When KYFeCl₆ (C2, #5) is calculated with r2SCAN+U+rVV10, the magnetisation is 0.18 T.
We ran GW (G0W0 from r2SCAN) on PbSe₃ (P2₁/m, #11) and found that its calculated least direct gap is 0.67 eV, its quasiparticle weight at valence top is 0.74 and its quasiparticle weight at conduction bottom is 0.73.
We ran r²SCAN on PbGe(PO₄)₂ (C2/m, #12) and found that its electron mass (along b) is 0.49 m_e, its electron mass (at 17° from the normal to the ab plane) is 0.54 m_e and its electron mass (at 17° from a) is 0.97 m_e.
We ran r²SCAN on LaY₃Rh₄ (R3̄m, #166) and found that its states at the Fermi level is 0.62 per eV per atom.
We ran r²SCAN on ordered Ba₀.₅Sr₀.₅Sn (Amm2, #38) and found that its states at the Fermi level per eV per atom of its element (Ba 5d) is 0.42, its states at the Fermi level per eV per atom of its element (Sr 4d) is 0.25, its states at the Fermi level per eV per atom of its element (Sn 5s) is 0.022 and its states at the Fermi level per eV per atom of its element (Sn 5p) is 0.19.
When RhPd2Sn4 (C2/m) is calculated with r²SCAN, the absorption of a small sphere in water (400 to 700 nm) is 15 μm²/μm³ and the absorption of a small sphere in water (700 to 1350 nm) is 4.2 μm²/μm³.
When PtGeBi (P2₁3, #198) is calculated with r²SCAN, the quadrupole coupling size (Bi) is 45.6 MHz and the highest NQR line (Bi) is 7.60 MHz.
We ran r²SCAN on Mg5Zr3 (P4/mmm) and found that its unscreened plasma energy of free electrons is 3.73 eV, its least unscreened plasma energy over polarisations is 2.70 eV, its lowest plasmon is 13.16 eV, its plasmonic quality −ε1/ε2 at 633 nm is 1.3, its sunlight absorbed by an opaque piece is 24 % and its daylight through a 10 nm film is 19 %.
We ran r²SCAN on SrAl₃AmO₇ (Cmm2, #35) and found that its sizes of spin moments (with spin-orbit coupling, Am) is 5.25 μB.
When Ba₂LuCrO₆ (Fm3̄m, #225) is calculated with r2SCAN+U, the mean electron mass is 2.50 electron masses.
When ZrPt₂Zn (Pmmn, #59) is calculated with r²SCAN, the volume is 16.2 Å³ per atom.
When Ca₂Rh₂InSn₃ (Cm, #8) is calculated with r²SCAN, the states at the Fermi level per eV per atom of its element (Ca 3d) is 0.28, the states at the Fermi level per eV per atom of its element (Rh 4d) is 0.42, the states at the Fermi level per eV per atom of its element (In 5s) is 0.051, the states at the Fermi level per eV per atom of its element (In 5p) is 0.33, the states at the Fermi level per eV per atom of its element (Sn 5s) is 0.046 and the states at the Fermi level per eV per atom of its element (Sn 5p) is 0.32.
When SrSc₂Pt₂ (I4/mmm, #139) is calculated with r²SCAN, the quadrupole coupling size (Sc) is 13.2 MHz and the highest NQR line (Sc) is 2.83 MHz.
When Na₂ZnSi₂O₆ (Fdd2, #43) is calculated with r2SCAN shifted to the HSE06 gap, the onset of direct absorption at 1 per μm is 5.98 eV, the calculated onset above band gap is 0.09 eV, the onset of direct absorption at 10 per μm is 7.14 eV, the direct absorption at 589 nm is 0.00 per μm and the efficiency of an ideal solar cell 0.5 μm thick by direct absorption is 0.0 %.
When RhIr2 (P-3m1) is calculated with r²SCAN, the energy of formation is -0.02 eV per atom.
When C₁₆H₃₀Al₂N₂O₂ (P1̄, #2) is calculated with r2SCAN+rVV10, the mean electron mass is 3.20 electron masses.